Simulation summary

r²SCAN run on SmAgAs2 in P4/nmm finished: mean Bader atomic volume of samarium = 18.2 Å^3, mean Bader atomic volume of silver = 17.9 Å^3, mean Bader atomic volume of arsenic = 24.3 Å^3
r2SCAN+rVV10 run on neptunium pentachloride in I4/m finished: mean Bader atomic volume of neptunium = 17.2 Å^3, mean Bader atomic volume of chlorine = 31.1 Å^3
r²SCAN run on NbIn in P21/m finished: mean Bader atomic volume of niobium = 18.4 Å^3, mean Bader atomic volume of indium = 20.9 Å^3
r²SCAN run on Ag3In in I4/mmm finished: mean Bader atomic volume of silver = 18.3 Å^3, mean Bader atomic volume of indium = 18.4 Å^3
r²SCAN run on CsBiBrF3 in C2/m finished: mean Bader atomic volume of cesium = 36.0 Å^3, mean Bader atomic volume of bismuth = 20.4 Å^3, mean Bader atomic volume of bromine = 42.0 Å^3, mean Bader atomic volume of fluorine = 15.8 Å^3
r²SCAN run on CrMn2Rh9 in P4/mmm finished: mean Bader atomic volume of chromium = 9.4 Å^3, mean Bader atomic volume of manganese = 9.9 Å^3, mean Bader atomic volume of rhodium = 15.0 Å^3
r²SCAN run on ordered MoAs0.5P0.5 in Imm2 finished: mean Bader atomic volume of molybdenum = 14.3 Å^3, mean Bader atomic volume of arsenic = 17.0 Å^3, mean Bader atomic volume of phosphorus = 15.7 Å^3
r²SCAN run on LaRh4In6 in I-42m finished: mean Bader atomic volume of lanthanum = 23.3 Å^3, mean Bader atomic volume of rhodium = 21.0 Å^3, mean Bader atomic volume of indium = 21.9 Å^3
r2SCAN+U run on LaAc3Cr4O12 in Pm finished: mean Bader atomic volume of lanthanum = 17.6 Å^3, mean Bader atomic volume of chromium = 7.3 Å^3, mean Bader atomic volume of actinium = 19.4 Å^3, mean Bader atomic volume of oxygen = 11.5 Å^3
r²SCAN run on ZrCoNi2 in P4/mmm finished: mean Bader atomic volume of zirconium = 12.0 Å^3, mean Bader atomic volume of cobalt = 13.0 Å^3, mean Bader atomic volume of nickel = 13.1 Å^3
r²SCAN run on FrGa3 in I-4m2 finished: mean Bader atomic volume of francium = 36.6 Å^3, mean Bader atomic volume of gallium = 23.8 Å^3
r²SCAN run on ordered Sc3SbTe0.5Se1.5 in C2/m finished: mean Bader atomic volume of scandium = 12.0 Å^3, mean Bader atomic volume of antimony = 36.9 Å^3, mean Bader atomic volume of tellurium = 36.8 Å^3, mean Bader atomic volume of selenium = 30.5 Å^3
r²SCAN run on CaAlGe in P-6m2 finished: mean Bader atomic volume of calcium = 15.0 Å^3, mean Bader atomic volume of aluminum = 15.2 Å^3, mean Bader atomic volume of germanium = 38.3 Å^3
r²SCAN run on NaCl-type indium phosphide finished: mean Bader atomic volume of indium = 17.5 Å^3, mean Bader atomic volume of phosphorus = 24.0 Å^3
r2SCAN+U run on Ac6NpO12 in R-3 finished: mean Bader atomic volume of actinium = 22.6 Å^3, mean Bader atomic volume of neptunium = 14.7 Å^3, mean Bader atomic volume of oxygen = 16.4 Å^3
r2SCAN+U run on NiPtTeO6 in P42nm finished: mean Bader atomic volume of nickel = 8.3 Å^3, mean Bader atomic volume of platinum = 12.4 Å^3, mean Bader atomic volume of tellurium = 9.0 Å^3, mean Bader atomic volume of oxygen = 11.3 Å^3